Simulation summary

Mn at the hcp Ru Σ13 (31-40)[0001] symmetric tilt boundary, area per solute atom of 0.83 nm²; GGA-PBEsol (remark: the same calculation in r2SCAN missed its lab check); segregation energy from a substitutional site in bulk Ru (negative if bound) (most stable site): -0.04 eV